Simulation summary

| formula | symmetry | case | functional | remark | result | expt. |
|---|---|---|---|---|---|---|
| trigonal WHfSTe₃ | P3m1 | Hf-site vanadium, 1/4 substitution | rev-vdW-DF2 | - | lattice constant a 3.561 Å; lattice constant c 13.63 Å; mean distance from the doped site to its 3 nearest neighbours 2.456 Å; change in volume per atom -2.505 % | - |
| orthorhombic Rb₂HfI₃Cl₃ | Fmm2 | - | r2SCAN+D3(BJ)-ATM | doubtful: it includes the strain energy of another functional's geometry | energy of formation -1.97 eV/atom | - |
| chalcopyrite CuGaTe₂ | - | - | DFT-r2SCAN | - | computed band gap 0.72 eV | band gap 1.24 eV (chalcopyrite) |
| monoclinic ScGe₂NbTe₈ | Cm | - | DFT (LDA) | doubtful: it includes the strain energy of another functional's geometry | energy of formation -0.38 eV/atom | - |
| KLiTaNbO6 | F-43m | - | DFT-PBE | - | computed band gap 1.96 eV | - |
| Cu | - | (001)-cut slab, approximately 11 Å thick, with Pt on the outermost Cu sites | DFT-PBEsol | - | computed band gap 0.00 eV | - |
| WSe₂ | - | free-standing 2D crystal | DFT-HSE06 | - | ionization energy 5.51 eV | - |
| Hf3S4Se2 | C2/m | sheet, 2 layers | PBE0@PBE | - | computed smallest direct gap 2.390 eV | - |
| monoclinic Al₆P₄AsSb | Cm | - | DFT-PBE | - | computed widest gap near the Fermi level 1.115 eV; computed gap between filled and empty levels 1.115 eV | - |
| Al3B2P5 | Imm2 | (100) surface, 7.2 Å film | DFT-PBE | - | electron affinity 4.54 eV | - |
| MnP-type ZrTe(001) slab | Pnma | 14.1 Å thick | DFT-PBE | - | mean distance to the nearest neighbour 2.887 Å; distance between the film's outermost nuclei 13.43 Å; shortest distance between two atoms 2.836 Å | - |
| tetragonal TaRu₂Al(110) slab | P4/mmm | 8.8 Å thick | DFT-PBE | - | mean distance to the nearest neighbour 2.613 Å; distance between the film's outermost nuclei 6.772 Å; shortest distance between two atoms 2.561 Å | - |